First-principles data

| Formula | Symmetry | Theory | Result |
|---|---|---|---|
| La2Rh4PdGe3 | P-4m2 | r²SCAN | 5d orbital population per La atom (occupied states) 2.0; occupied La 5d band center relative to the Fermi level -2.71 eV; 4f orbital population per La atom (occupied states) 0.2; occupied La 4f band center relative to the Fermi level -1.90 eV; 4d orbital population per Rh atom (occupied states) 8.4; occupied Rh 4d band center relative to the Fermi level -2.64 eV |
| Sr3ZnGa2 | Cmmm | r²SCAN | 3d orbital population per Zn atom (occupied states) 10; occupied Zn 3d band center relative to the Fermi level -7.22 eV; 4s orbital population per Ga atom (occupied states) 1.7; occupied Ga 4s band center relative to the Fermi level -5.68 eV; 4p orbital population per Ga atom (occupied states) 2.8; occupied Ga 4p band center relative to the Fermi level -1.09 eV |
| AsBa₂Pd₆Zn | C2/m | r²SCAN | 4s orbital population per As atom (occupied states) 1.6; occupied As 4s band center relative to the Fermi level -11.84 eV; 4p orbital population per As atom (occupied states) 3.8; occupied As 4p band center relative to the Fermi level -3.86 eV |
| Cd₂O₁₄P₄Si | C2/c | r²SCAN | 2p orbital population per O atom (occupied states) 5.1; barycentre of the filled part of the O 2p band referenced to the valence band edge Ev -3.05 eV |